First-principles data

Calculations on the Mn-Fe-Ir-Ga compound MnFeIr₄Ga₈ (space group No. 12) with HSE06 yield a ΔE_f of -0.5 eV per atom.

Calculations on Hf6VSb2 (space group P-62m) with OFR2 yield a ΔE_f of -0.3 eV per atom.

With PET-MAD-S 1.6 (machine-learned potential), we obtain for Ti₃Pd₄Sb₄ (titanium palladium antimonide) (space group No. 121) a ΔE_f of -0.6 eV per atom.

With MS1, we obtain for the Mg-La-Ni-Au compound Mg₄La₂NiAu (space group No. 38) (remark: doubtful: it includes the strain energy of another functional's geometry) a ΔE_f of -0.4 eV per atom.